First-principles data

When the (100) surface of Ta3Al2 (space group P4/mbm) (6.9 Å film) is calculated with DFT-LDA (remark: doubtful: it includes the strain energy of another functional's geometry), the surface energy σ is 2.9 J m⁻².